crystal  symmetry  system  theory  remark  result
a parallel bilayer of GaSe in AbbA BccB stacking  -  sites lettered from the bottom, anions in capitals, doped by two symmetric gates, carriers at 300 K, atoms held fixed, steps are vacuum above minus below, each extrapolated to the plane midway between the outermost atoms  rev-vdW-DF2  the same calculation in r2SCAN+rVV10 missed its lab check  potential step ΔV at 3×10¹³ cm⁻² hole doping -17.1 mV; potential step ΔV at 1×10¹³ cm⁻² hole doping -21.7 mV; potential step ΔV at 0.3×10¹³ cm⁻² hole doping -23.8 mV; potential step at charge neutrality -24.9 mV; potential step at an electron density of 0.3×10¹³ cm⁻² -24.7 mV; potential step at an electron density of 1×10¹³ cm⁻² -23.9 mV
face-centered cubic gold  -  O interstitial, at the energy minimum of the migration path  PBEsol  this method missed its lab check  relaxation volume 13.9 Å^3
monoclinic hafnium oxide  #14  Mg at the Hf position, charge -2, atom: Hf with 7 O at 2.00 to 2.30 Å, 3.2 Å from the defect  HSE06 ΔSCF on r2SCAN geometries  such values missed their lab check, which had only other elements; the frozen core may make Hf's shifts 10 to 20% too large  ΔEB(Hf 4f) relative to the perfect crystal -0.59 eV
NH2/NH-terminated β-Si3N4(0001) with 6.0 NH2 nm⁻² and 6.0 NH nm⁻²  -  surface N atom (bonded to H and Si, and to Si of the adsorbate; level with the adsorbate-free surface's top heavy atom) beside the adsorbed product of the step N-H* + N-SiCl3* → (N)2SiCl2* + HCl (earlier: SiCl4 binds at N-H and loses Cl as HCl), areal coverage of 0.67 per square nanometer  PBEsol ΔSCF on r2SCAN+rVV10 geometries  its lab check passed, but had no case like this; the product may have lower forms  N 1s binding energy (referenced to the vacuum level of the adsorbate-free surface, calibrated to one measured line) 401.97 eV; ΔBE(N 1s) vs. the substrate peak 1.41 eV